Simulation summary

## gaseous PtCl2(CO)2
ωB97M-V//PBE0-D3(BJ) results
2S+1 of the ground state: 1